First-principles data

| crystal | symmetry | case | theory | remark | E_surf [J m-2] | measured |
|---|---|---|---|---|---|---|
| CsCl-type BeNi | - | (110) slab, film thickness 7.3 Å | DFT (r2SCAN) | - | 2.57 | - |
| K2Au2GeSe4 | Fddd | (010) surface, 10.5 Å film | PET-MAD-S 1.6 (machine-learned potential) | - | 0.23 | - |
| rh-indium(III) oxide | - | (0001) slab, film thickness 12.1 Å | PET-MAD-S 1.6 (machine-learned potential) | - | 1.40 | - |
| Ru2Co3Si5 | P4/mmm, tetragonal | (110) slab, film thickness 4.1 Å | DFT-PBE | doubtful: it includes the strain energy of another functional's geometry | 1.39 | - |
| B1 aluminum nitride | - | (001) slab, film thickness 10.1 Å | MEAM (force field) | - | 1.58 | - |
| Cd3SSeTe | Cm, monoclinic | (010) slab, film thickness 8.8 Å | Stillinger-Weber (force field) | - | 0.72 | - |
| MoCo | P4/mmm | (101) surface, 17.0 Å film | DFT (r2SCAN) | doubtful: it includes the strain energy of another functional's geometry | 2.80 | - |
| wurtzite beryllium oxide | - | (11-20) slab, film thickness 10.8 Å | DFT-PBE | - | 1.93 | - |
| CuTlSe2 | I-42d, tetragonal | (110) slab, film thickness 6.2 Å | MACE-MPA-0 (machine-learned potential) | - | 0.31 | - |
| AuGa | Pnma | (001) surface, 12.9 Å film | optB88-vdW | doubtful: it includes the strain energy of another functional's geometry | 0.97 | - |
| CuPt | P4/mmm, tetragonal | (110) slab, film thickness 3.9 Å | DFT-PBE | - | 1.78 | - |
| Sn4As3 | R-3m, rhombohedral | (10-11) slab, film thickness 3.6 Å | DFT-PBE | - | 0.48 | - |
| boron antimonide | F-43m, cubic | (110) slab, film thickness 3.7 Å | r²SCAN+rVV10 | doubtful: it includes the strain energy of another functional's geometry | 1.13 | - |
| rock-salt lithium chloride | Fm-3m, cubic | (001) slab, film thickness 10.3 Å | PET-OMat-S (machine-learned potential) | - | 0.12 | - |
| GaBNSb | P3m1, trigonal | (11-20) slab, film thickness 8.6 Å | PET-OMAD-S (machine-learned potential) | - | 0.24 | - |
| LaRhGe3 | I4mm, tetragonal | (100) slab, film thickness 8.8 Å | r²SCAN+rVV10 | doubtful: it includes the strain energy of another functional's geometry | 1.25 | - |
| scotlandite (lead sulfite) | - | (010) slab, film thickness 10.6 Å | DFT (LDA) | doubtful: it includes the strain energy of another functional's geometry | 0.48 | - |
| CuPt-ordered Ga0.5Al0.5As | R3m, rhombohedral | (11-20) slab, film thickness 10.1 Å | PET-OMAD-S+D3(BJ) (machine-learned potential) | - | 1.00 | - |
| NaMnP | P4/nmm, tetragonal | (100) slab, film thickness 7.4 Å | DFT (r2SCAN) | doubtful: it includes the strain energy of another functional's geometry | 0.83 | - |
| TiGeSi | F222, orthorhombic | (110) slab, film thickness 8.4 Å | BLYP | doubtful: it includes the strain energy of another functional's geometry | 1.20 | - |
| Ag2InAlSe4 | I-4 | (100) surface, 12.0 Å film | MACE-MPA-0 (machine-learned potential) | - | 0.51 | - |
| h-magnesium oxide | P63/mmc, hexagonal | (11-20) slab, film thickness 8.7 Å | MACE-MPA-0 (machine-learned potential) | - | 1.08 | MgO (Fm-3m): mean surface energy 1 J/m² (298 K, in vacuum or inert gas) |
| L12 Ni3Fe | - | (111) slab, film thickness 4.0 Å | SevenNet-l3i5 (machine-learned potential) | - | 1.71 | - |
| Zn3S2Se | Cc | (010) surface, 5.7 Å film | PET-OMat-S (machine-learned potential) | - | 0.38 | - |
| FeB-type titanium monosilicide | Pnma, orthorhombic | (001) slab, film thickness 5.0 Å | DFT-PBE | - | 2.36 | - |
| Ag3Sn | Pmmn | (100) surface, 7.1 Å film | DFT-PBE | doubtful: it includes the strain energy of another functional's geometry | 0.44 | - |
| ordered Mg0.8Zn0.2O | Immm, orthorhombic | (001) slab, film thickness 7.5 Å | rigid-ion Morse (force field) | - | 2.04 | - |
| CdO | F-43m | (110) surface, 9.0 Å film | DFT-PBE | doubtful: it includes the strain energy of another functional's geometry | 0.71 | CdO (Fm-3m): mean surface energy 0.5 J/m² (rough surface enthalpy from heat of dissolution of powder, heat of solution calorimetry) |
| ordered RuGe0.5Si0.5 | P4/mmm, tetragonal | (110) slab, film thickness 8.3 Å | WC | doubtful: it includes the strain energy of another functional's geometry | 1.67 | - |
| HfNF | Pmn21 | (100) surface, 5.0 Å film | SevenNet-0 (machine-learned potential) | - | 1.68 | - |
| HfZrTiN3 | Imm2, orthorhombic | (010) slab, film thickness 8.9 Å | DFT (r2SCAN) | - | 1.59 | - |
| α-manganese telluride | - | (10-10) slab, film thickness 14.6 Å | DFT-PBE | not the ground state | 0.41 | - |